Simulation summary

Task: estimate the HSE06 result for ordered Na₀.₅Li₀.₅NbO₃ [R3] (remark: doubtful: it includes the strain energy of another functional's geometry).
Answer: excess enthalpy over a mechanical mixture of R3̄ LiNbO₃ and R3̄ NaNbO₃ 9.673 meV per atom